Computed values

formula; case; theory; remark; bond-averaged F-Ti ICOHP for added F atoms with Ti coordination number 1 [eV]; mean ICOBI per F–Ti bond, added F with 1 Ti neighbours
hydroxylated anatase TiO2 (001) slab, 4.7 terminal OH per nm², 1.6 OH per nm² replaced by F; surface unit cell of 1.28 nm²; r²SCAN+rVV10; "a rebuilt layer, which a real surface needn't reach; from a provisional projection"; -5.44; 0.76